Mg8Pd2In [C2/m, No. 12] by DFT-r2SCAN => resistivity × MFP, worst axis 17.7 ×10⁻¹⁶ Ω m²